Calculated properties

1. Re2KO4F7 (001) [P2/c, monoclinic]: r²SCAN+rVV10 ionization potential 9.26 eV